Task: estimate the r²SCAN result for the Al-C pair (Al on Si's site and C off-centre on a vacant Ni site) in NiSi (Pnma) (MnP type structure, 96-site supercell, 2.02 Å apart, on lattice sites 2.26 Å apart, sharing 1 host neighbour, C beside 3 Si and 1 Ni).
Answer: shortest carbon-silicon distance 1.88 Å and distance of the carbon atom from its nominal lattice position 0.91 Å